CoAl [No. 221], random distribution of interstitial oxygen, c = 2.8/100 per lattice site | PBEsol (remark: the interstitials may not be on their most stable site) | shortest distance from O to the nearest O 2.64 Å | shortest distance from O to the nearest Al 1.80 Å | shortest distance from O to the nearest Co 1.82 Å | shortest distance from Al to the nearest Al 2.74 Å | shortest distance from Al to the nearest Co 2.26 Å | shortest distance from Co to the nearest Co 2.51 Å